LuBi2O4Br in P4/mmm by derived from HSE06, and from the study of self-trapping (r²SCAN, with the carrier's self-interaction removed), with any spin-orbit correction -> theoretical band gap (including any spin-orbit correction) minus the self-trapped hole level depth 1.53 eV
Na3InS3(010) slab in C2/c by r²SCAN+rVV10 -> ionization energy 4.8 eV
YS2 in C2/m by HSE06 -> theoretical min. direct gap 3.13 eV
Th2ZnGa3 in Fmmm by r²SCAN+rVV10 -> magnetic moment per atom 0.0 Bohr magnetons per atom